DFT results

PBE predicts that RuZrN<sub>2</sub> [P-6m2, #187] (keeping the ZrTiN<sub>2</sub> lattice) has a density of electronic states g(E) within roughly 0.2 eV on either side of the Fermi level of 0.700 states/eV per atom, a direction-averaged ω<sub>p</sub> of 3.668 eV, an in-plane Drude plasma frequency of 4.320 eV, an intraband plasma energy for polarisation parallel to the c axis of 1.742 eV, a ρ × λ (directional average) of 11.61 10⁻¹⁶ Ω m² and a product of resistivity and electron mean free path in the ab plane of 8.580 10⁻¹⁶ Ω m².
rVV10 predicts that Sr2PdZnSi6 [Cm] (at 15 GPa) has a density of electronic states g(E) within roughly 0.2 eV on either side of the Fermi level of 0.217 states/eV per atom.
PBEsol+D3(BJ) predicts that Cu2Te [Fm-3m] has a density of electronic states g(E) within roughly 0.2 eV on either side of the Fermi level of 0.043 states/eV per atom.
PBEsol gives Al<sub>2</sub>Ir [P4/mmm, #123] a density of electronic states g(E) within roughly 0.2 eV on either side of the Fermi level of 0.325 states/eV per atom and an average v<sub>F</sub> of 8.399 10⁵ m/s.
PBE predicts that SnTaHfS<sub>6</sub> [P3m1, #156] (P = 4 GPa) has a density of electronic states g(E) within roughly 0.2 eV on either side of the Fermi level of 0.246 states/eV per atom.
LDA predicts that Cr<sub>2</sub>Cu<sub>2</sub>PAs [P4mm, #99] has a density of electronic states g(E) within roughly 0.2 eV on either side of the Fermi level of 0.570 states/eV per atom, a spin polarization around the Fermi energy of -1.30 % and a highest spin magnetic moment among all atomic sites of 2.176 μ_B.
vdW-DF-C09 predicts that Mo<sub>2</sub>Ti<sub>2</sub>CN [Imm2, #44] (+1.6% isotropic strain within the (100) plane) has a density of electronic states g(E) within roughly 0.2 eV on either side of the Fermi level of 0.730 states/eV per atom.
r2SCAN+D3(BJ) gives GeSn<sub>4</sub>C [Imm2, #44] a density of electronic states g(E) within roughly 0.2 eV on either side of the Fermi level of 0.246 states/eV per atom.
revPBE predicts that TiSi [Cmmm, #65] (uniaxially strained by +2% along [001]) has a density of electronic states g(E) within roughly 0.2 eV on either side of the Fermi level of 0.556 states/eV per atom and an average v<sub>F</sub> of 4.708 10⁵ m/s.
GFN1-xTB (tight binding) gives a free-standing 2D crystal of NbSe<sub>2</sub> (uniaxially strained by +1% along a shortest lattice vector) a density of electronic states g(E) within roughly 0.2 eV on either side of the Fermi level of 1.605 states/eV per atom, a total energy per atom referenced to zero strain of 0.197 meV per atom and a uniaxial stress as force per unit width (positive for tension) of 0.152 N/m.
PW91 predicts that Zn<sub>3</sub>CdSeTe<sub>3</sub> [P4/mmm, #123] has a density of electronic states g(E) within roughly 0.2 eV on either side of the Fermi level of 0.445 states/eV per atom.
PBEsol predicts that NiCoGe<sub>4</sub> [R-3m, #166] has a density of electronic states g(E) within roughly 0.2 eV on either side of the Fermi level of 0.341 states/eV per atom.